DFT results

wurtzite gallium(III) nitride, B(Ga)-Sn(Ga) complex, charge +1, C1 symmetry, local vibrational mode: the 4th highest of 7, mainly a stretch of N-B, in a phonon gap | r2SCAN meta-GGA | fraction of the mode's kinetic energy on one N atom 1.70 Å from the defect B atom 0.38 | KE(defect B)/KE(mode) 0.22 | kinetic energy distribution (KED) fraction for one nitrogen atom in the vicinity of the defect 0.10 | fraction of the mode's kinetic energy on one N atom 1.63 Å from the defect B atom 0.06 | fraction of the mode's kinetic energy on one N atom 1.67 Å from the defect B atom 0.04 | fraction of the mode's kinetic energy on one N atom 1.65 Å from the defect B atom 0.03
hydroxylated (0001) surface of hexagonal La2O3 with 10.0 OH groups per nm², S atom (in SH; bonded to H, and to 2 La of the surface; accepting an H bond from O) of the adsorbed product of the step OH* + H2S → SH* + H2O, coverage 0.83 per nm² | r²SCAN on r²SCAN+rVV10 geometries (remark: one of several forms of this termination; the surface is metastable, as it has a lower form; the product may have lower forms; a little less sure, as it converged slowly) | Bader charge of S with the core hole (hole charge included) -0.33 e | extra electrons in the adsorbate's Bader volumes with the core hole relative to the ground state (overestimate of charge transfer) 0.24